substrate-free ZrO$_{2}$ film with a thickness of 6 cation layers, cut parallel to the (010) plane of the polar Pca21 crystal, 2×1 surface cell, polar axis c, bare, 1 La on the Zr sublattice and 1 interstitial H per 54 Å² cell, dopants one cation layer beneath the surface by r²SCAN+rVV10 (remark: not checked against measurements) -> mean change on doping in the bond vectors of cation layer 1 (counted from the face near the dopants) 0.18 Å, mean change on doping in the bond vectors of cation layer 2 (counted from the face near the dopants) 0.18 Å, mean change on doping in the bond vectors of cation layer 3 (counted from the face near the dopants) 0.09 Å, mean change on doping in the bond vectors of cation layer 4 (counted from the face near the dopants) 0.03 Å, mean change on doping in the bond vectors of cation layer 5 (counted from the face near the dopants) 0.01 Å, mean change on doping in the bond vectors of cation layer 6 (counted from the face near the dopants) 0.01 Å
HfZrO4 in Pc, Ga on Hf's site next to Ga on Hf's site, polar orthorhombic phase, Hf and Zr in alternate (001) planes, charge -1, spin 1/2, about C1 symmetry, nucleus: Ga with 4 O at 1.90 to 1.97 Å, part of the defect, 2.7 Å from the atom with the most spin by r²SCAN on HSE06 geometries (remark: this charge is never the stable one; the isotropic part lacks core polarization; in a test radical the isotropic part was over 25% off the all-electron value) -> isotropic ⁶⁹Ga hyperfine coupling a -19.7 MHz, axial ⁶⁹Ga hyperfine coupling b (A∥ = a + 2b) 0.38 MHz
amorphous oxide of Ga and Zn in the atomic ratio 2:1, O atom (neighbours Ga at 1.87 Å (which has 4 O), Ga at 1.89 Å (4 O), Zn at 1.99 Å (4 O)), no defects, quench #8 by LAK ΔSCF on r²SCAN geometries (remark: not checked against measurements; a learned potential made the glass) -> core-level O 1s binding-energy shift (relative to its element's mean in the defect-free film) 0.19 eV
a 6-layer stack of MoS2 in AbA CaC AbA BcB CaC AbA stacking, sites lettered from the bottom, anions in capitals by HSE06 on r²SCAN+rVV10 geometries (remark: not checked against measurements) -> share of the valence band maximum on layer 6 from the bottom 14 %, conduction band minimum relative to the vacuum above (at K) -4.423 eV, share of the conduction band minimum on layer 1 from the bottom 0.00 %, share of the conduction band minimum on layer 2 from the bottom 100 %, share of the conduction band minimum on layer 3 from the bottom 0.00 %, share of the conduction band minimum on layer 4 from the bottom 0.00 %
hydrogenated amorphous silicon carbide (SiC:H) with 42% H (modelled as Si40C44H60), reaction Si-CH3 + CH3OH → Si-OCH3 + CH4 of one molecule with one Si-CH3 bond, at one 1.85 Å bond picked for a low transition state, with the attacked Si bonded to 4 C, and the leaving C to 3 H and 1 Si at angles of 105°, 111° and 116° to the bond by PBE0-D3(BJ) on r²SCAN+rVV10 geometries (remark: not checked against measurements; the glass is a bond-switching model) -> energy of the molecule beside the bond before it reacts (relative to the free gas and the empty glass) 0.06 eV
Ag interstitial in a-InGaZnO$_{4}$, q = +1, mean over supercells by r²SCAN (remark: a learned potential made the glass) -> Bader charge of Ag (at the transition state of migration) 0.59 e, net spin moment (at the transition state of migration) 0.0 μB, distance from Ag to its nearest atom (at the transition state of migration) 2.19 Å, strain energy of the glass (at the transition state of migration) 2.17 eV
gaseous CoCp(CNMe), name: (cyclopentadienyl)(methyl isocyanide)cobalt by G0W0@ωB97X-D3(BJ)//ωB97X-D3(BJ) (remark: not checked against measurements) -> binding energy of occupied level 1 (counted from the highest, with levels of like energy grouped) 6.3 eV, binding energy of occupied level 2 (counted from the highest, with levels of like energy grouped) 6.7 eV, binding energy of occupied level 3 (counted from the highest, with levels of like energy grouped) 6.8 eV, binding energy of occupied level 4 (counted from the highest, with levels of like energy grouped) 6.9 eV, binding energy of occupied level 5 (counted from the highest, with levels of like energy grouped) 7.1 eV, binding energy of occupied level 6 (counted from the highest, with levels of like energy grouped) 7.9 eV
monoclinic HfO$_{2}$ in #14, selenium substituting for oxygen, charge +3, spin 1/2, on the O site with 3 Hf at a mean 2.08 Å, about C1 symmetry, nucleus: Hf with 6 O at 2.00 to 2.30 Å and 1 Se at 2.55 Å, 2.55 Å from the atom with the most spin by HSE (remark: this charge is never the stable one) -> net spin on the atom (in its Voronoi cell) 0.001 electrons, net d spin on the atom (in its PAW sphere) -0.002 electrons
nitrided SiO$_{2}$/4H-SiC (polar faces), C atom (bonded to 1 H at 1.09 Å and 3 Si at 1.98 to 2.02 Å; 4.5 Å from the defect's centre; 0.5 Å into the amorphous SiO2 from the interface at the Si face (0001) of 4H-SiC) at an O vacancy with added 2 H (charge 0; 1.3 Å into the amorphous SiO2 from the interface at the Si face (0001) of 4H-SiC) in a stack by HSE (remark: one small model of the interface) -> intrinsic-atomic-orbital (IAO) charge of C (ground state) -0.79 e
gaseous C(OH)2, name: dihydroxocarbon by binary-encounter-Bethe (BEB) theory on G0W0 levels//ωB97X-D3(BJ) (remark: not checked against measurements) -> electron energy at the peak of the ionization cross section 90 eV
clean, distorted cubic TaN(100) surface, C atom (bonded to 3 H and Si; one of 3 alike) of intact adsorbed SiHMe3, coverage 0.65 × 10¹⁴ cm⁻² by r²SCAN on r²SCAN+rVV10 geometries (remark: the thin slab distorts; the surface is metastable, as it has a lower form; at best metastable, as a reacted form is lower) -> Bader charge of C (ground state) -0.81 e, range of the initial-state C 1s shifts over the like atoms (highest less lowest) 0.09 eV
reaction of WH(O)F$_{3}$ with H$_{2}$ to form WH$_{2}$(O)F$_{2}$ and HF in the gas phase by transition-state theory with Eckart tunneling on PW6B95-D3(BJ)//ωB97X-D3(BJ) (ωB97X-V for some structures) (remark: the same calculation in ωB97M-V missed its lab check on rates) -> log10 of the rate constant in cm³ molecule⁻¹ s⁻¹ (100 °C, high-pressure limit) -33.5, log10 of the rate constant in cm³ molecule⁻¹ s⁻¹ (200 °C, high-pressure limit) -29.0, log10 of the rate constant in cm³ molecule⁻¹ s⁻¹ (300 °C, high-pressure limit) -26.0, log10 of the rate constant in cm³ molecule⁻¹ s⁻¹ (400 °C, high-pressure limit) -23.9
SiH$_{3}$CH$_{3}$* → SiH$_{2}$CH$_{3}$* + H* step on a RhSi(011) surface (MnP type, b < a < c) terminated by Si and precovered with 12.6 Si atoms per nm², 1.58 nm² of surface per periodic cell by harmonic transition-state theory on optB88-vdW//rev-vdW-DF2 (remark: the same calculation in rev-vdW-DF2 missed its lab check on clean surfaces' barriers; the search may have missed a lower arrangement of the layer) -> log10 of the forward rate constant in s⁻¹ (200 °C) 5.4, log10 of the forward rate constant in s⁻¹ (300 °C) 6.5, log10 of the forward rate constant in s⁻¹ (400 °C) 7.3, log10 of the backward rate constant in s⁻¹ (300 °C, per site at unit coverages) 1.0, log10 of the reaction probability per collision from the gas (300 °C) -4.9
Hf at the Σ17 (410)[001] symmetric tilt grain boundary in fcc Cu, one solute atom per 0.79 nm² by RPBE (remark: the same calculation in r2SCAN missed its lab check) -> segregation energy from a substitutional site in bulk Cu (negative if bound) (most stable site) -1.27 eV
Zn$_{2}$SiO$_{4}$ (amorphous), reaction Zn-O + CH3OH → Zn-OCH3 + H-O of one molecule with one Zn-O bond, a single bond of length 3.34 Å selected for low TS energy, target Zn bound to 3 O, departing O bound to 1 Si plus 2 Zn at 65°, 113° and 139° from the bond by r²SCAN+rVV10 (remark: a learned potential made the glass; other bonds change too; the molecule splits at another bond first; the attacked bond doesn't fully break; counted from a lower form of the glass) -> zero-point correction to the reaction energy (from the free gas and the empty glass) 0.08 eV
amorphous oxide of Ga and Zn in the atomic ratio 1:2, Zn atom (bonded to 4 O; 3.92 Å from the defect) at an O vacancy holding one H (charge -1; as H on metal; the missing O was bonded to 4 Zn; nearest metals Zn at 1.7 Å, Zn at 2.0 Å, Zn at 2.3 Å, Zn at 2.7 Å and Zn at 3.3 Å) by LAK on r²SCAN geometries (remark: such values missed their lab check; a learned potential made the glass; it may ionize in a larger cell; metals trap two of the electrons, and in HSE06 such forms are almost never as stable as charge +1; includes a lasting rearrangement of the glass) -> quadrupole coupling C_Q of ⁶⁷Zn -16.8 MHz